First-principles data

[PBE0-D3(BJ)//ωB97X-D3(BJ)] the gas-phase dissociative electron attachment e⁻ + FeCp(CO) → Fe(CO)⁻ + Cp (remark: not checked against measurements): reaction threshold energy from thermochemistry at 0 K = 3.09 eV
[PBE0-D3(BJ)//ωB97X-D3(BJ)] the gas-phase dissociative electron attachment e⁻ + Bi(SH) → Bi + SH⁻ (remark: not checked against measurements): reaction threshold energy from thermochemistry at 0 K = 0.16 eV
[PBE0-D3(BJ)//ωB97X-D3(BJ)] gas-phase dissociative ionization e⁻ + SiMe3(OH) → SiMe2(OH)⁺ + CH3 + 2 e⁻ (remark: not checked against measurements): reaction threshold energy from thermochemistry at 0 K = 10.04 eV
[r2SCAN-D4//ωB97X-D3(BJ)] the gas-phase ion-pair formation e⁻ + n-C3F7OCH3 → CH3OCF2CFCF3⁺ (rearranged) + F⁻ + e⁻, parent molecule: heptafluoropropyl methyl ether (remark: not checked against measurements): reaction threshold energy from thermochemistry at 0 K = 9.22 eV
[PBE0-D3(BJ)//ωB97X-D3(BJ)] gas-phase dissociative electron attachment e⁻ + AsH2Ph → AsH2 + Ph⁻ (remark: not checked against measurements): reaction threshold energy from thermochemistry at 0 K = 2.13 eV
[PBE0-D3(BJ)//ωB97X-D3(BJ)] gas-phase EI fragmentation pathway SiF(NH2) + e⁻ → [SiF]⁺ + NH2 + 2e⁻ (remark: not checked against measurements): reaction threshold energy from thermochemistry at 0 K = 12.03 eV
[CCSD(T)//ωB97X-D3(BJ)] production of SiHCl2⁻ plus SiCl3 by dissociative attachment of a free electron to vapor-phase Si2HCl5, parent molecule: pentachlorodisilane (remark: not checked against measurements): reaction threshold energy from thermochemistry at 0 K = 0.98 eV
[CCSD(T)//ωB97X-D3(BJ)] polar dissociation of an isolated HONO molecule to NO2⁺ and H⁻ by electron impact, parent molecule: nitrous acid (remark: not checked against measurements): reaction threshold energy from thermochemistry at 0 K = 12.15 eV
[B2GP-PLYP-D3(BJ)//ωB97X-D3(BJ)] gas-phase dissociative electron attachment e⁻ + InBr3(PMe3) → InBr2(PMe3)⁻ + Br (remark: not checked against measurements): reaction threshold energy from thermochemistry at 0 K = 0.91 eV
[B2GP-PLYP-D3(BJ)//ωB97X-D3(BJ)] gas-phase dissociative ionization e⁻ + MoO2Cl(OiPr) → MoO2Cl + OiPr⁺ (rearranged) + 2 e⁻ (remark: not checked against measurements): reaction threshold energy from thermochemistry at 0 K = 10.13 eV
[B2GP-PLYP-D3(BJ)//ωB97X-D3(BJ)] gas-phase ion-pair formation e⁻ + SiF3(OMe) → SiF3⁻ + OCH3⁺ (rearranged) + e⁻ (remark: not checked against measurements): reaction threshold energy from thermochemistry at 0 K = 10.24 eV
[ωB97M-V//ωB97X-D3(BJ)] gas-phase dissociative ionization e⁻ + Bi(vinyl) → Bi + C2H3⁺ + 2 e⁻ (remark: not checked against measurements): reaction threshold energy from thermochemistry at 0 K = 10.64 eV
[r2SCAN-D4//ωB97X-D3(BJ)] electron-induced cleavage of a free Ru(CO)(PH3) molecule into neutral Ru(CO), the PH3⁺ fragment ion and 2 outgoing electrons (remark: not checked against measurements; a ground state's spin is unsure): reaction threshold energy from thermochemistry at 0 K = 11.04 eV
[r2SCAN-D4//ωB97X-D3(BJ)] gas-phase DI channel e⁻ + CoOI → 2e⁻ + CoI⁺ + O (remark: not checked against measurements; an electronic state is unsure): reaction threshold energy from thermochemistry at 0 K = 12.83 eV
[ωB97M-V//ωB97X-D3(BJ)] the gas-phase dissociative ionization e⁻ + HfCp → Hf⁺ + Cp + 2 e⁻ (remark: not checked against measurements; spin-contaminated; an atom's spin-orbit lowering may be too small): reaction threshold energy from thermochemistry at 0 K = 10.66 eV
[B2GP-PLYP-D3(BJ)//ωB97X-D3(BJ)] fragmentation of gaseous Si(NH2) into Si⁻ and NH2 upon electron attachment (remark: not checked against measurements): reaction threshold energy from thermochemistry at 0 K = 3.09 eV
[PBE0-D3(BJ)//ωB97X-D3(BJ)] gas-phase dissociative ionization e⁻ + BH2(iPr) → BH2 + iPr⁺ + 2 e⁻ (remark: not checked against measurements): reaction threshold energy from thermochemistry at 0 K = 11.40 eV
[ωB97M-V//ωB97X-D3(BJ)] the gas-phase ion-pair formation e⁻ + SiH(NiPr2) → SiH⁻ + NiPr2⁺ (rearranged) + e⁻ (remark: not checked against measurements): reaction threshold energy from thermochemistry at 0 K = 8.02 eV
[PBE0-D3(BJ)//ωB97X-D3(BJ)] gas-phase DI channel e⁻ + SnOI → 2e⁻ + SnO⁺ + I (remark: not checked against measurements): reaction threshold energy from thermochemistry at 0 K = 10.43 eV
[PBE0-D3(BJ)//ωB97X-D3(BJ)] gas-phase ion-pair formation e⁻ + AlH(NEt2) → AlH⁻ + NEt2⁺ (rearranged) + e⁻ (remark: not checked against measurements): reaction threshold energy from thermochemistry at 0 K = 7.31 eV
[B2GP-PLYP-D3(BJ)//ωB97X-D3(BJ)] the gas-phase dissociative ionization e⁻ + Si(OH)2 → Si(OH)⁺ + OH + 2 e⁻ (remark: not checked against measurements): reaction threshold energy from thermochemistry at 0 K = 11.90 eV
[CCSD(T)//ωB97X-D3(BJ)] ReI2 + I⁺ + 2e⁻ channel in the electron ionization of gas-phase ReI3 (remark: not checked against measurements; includes a large, rough spin-orbit shift): reaction threshold energy from thermochemistry at 0 K = 12.27 eV
[ωB97M-V//ωB97X-D3(BJ)] gas-phase ion-pair formation e⁻ + PH2(OMe) → PH(OMe)⁺ + H⁻ + e⁻ (remark: not checked against measurements): reaction threshold energy from thermochemistry at 0 K = 10.31 eV
[r2SCAN-D4//ωB97X-D3(BJ)] the gas-phase dissociative ionization e⁻ + C4H2 → CHCC⁺ + CH + 2 e⁻, parent molecule: butadiyne: reaction threshold energy from thermochemistry at 0 K = 18.19 eV
[PBE0-D3(BJ)//ωB97X-D3(BJ)] AlH(NH3) + H⁺ + 2e⁻ channel in the electron ionization of gas-phase AlH2(NH3) (remark: not checked against measurements): reaction threshold energy from thermochemistry at 0 K = 16.17 eV
[r2SCAN-D4//ωB97X-D3(BJ)] the gas-phase dissociative electron attachment e⁻ + Co(CO)(NO)(PF3) → Co(CO)(NO) + PF3⁻ (remark: not checked against measurements): reaction threshold energy from thermochemistry at 0 K = 1.83 eV
[CCSD(T)//ωB97X-D3(BJ)] the gas-phase dissociative ionization e⁻ + SnH2I2 → SnH2I + I⁺ + 2 e⁻ (remark: not checked against measurements): reaction threshold energy from thermochemistry at 0 K = 12.87 eV
[PBE0-D3(BJ)//ωB97X-D3(BJ)] gas-phase dissociative electron attachment e⁻ + SnCl2(NMe2)2 → SnCl2(NMe2)⁻ + NMe2 (remark: not checked against measurements): reaction threshold energy from thermochemistry at 0 K = -1.02 eV
[ωB97M-V//ωB97X-D3(BJ)] dissociative electron attachment to gas-phase InF2I yielding InF2⁻ + I (remark: not checked against measurements): reaction threshold energy from thermochemistry at 0 K = -0.64 eV
[r2SCAN-D4//ωB97X-D3(BJ)] polar dissociation of an isolated GaFBr molecule to GaBr⁺ and F⁻ by electron impact (remark: not checked against measurements): reaction threshold energy from thermochemistry at 0 K = 9.59 eV
[ωB97M-V//ωB97X-D3(BJ)] gas-phase DI channel e⁻ + SnClI → 2e⁻ + SnI⁺ + Cl (remark: not checked against measurements): reaction threshold energy from thermochemistry at 0 K = 10.84 eV
[PBE0-D3(BJ)//ωB97X-D3(BJ)] gas-phase negative ion formation via e⁻ + WSCl3 → WSCl2 + Cl⁻ (remark: not checked against measurements; a ground state's spin is unsure): reaction threshold energy from thermochemistry at 0 K = 0.31 eV